Compound, Case, Method, Remark, Bader electron transfer from the defect to the electrode, Atoms-in-molecules (AIM) net charge on the titanium atom [e]
Ti_Hf substitution in the TiN(001)/amorphous HfO2/TiN(001) sandwich containing 5.2 extra O per nm², "2.6 Å from the outermost electrode layer at interface 1, site with 1 N + 7 O nearest neighbours, areal density 8.6×10¹³ cm⁻²", DFT-PBEsol, one site in one model, -0.03, 2.21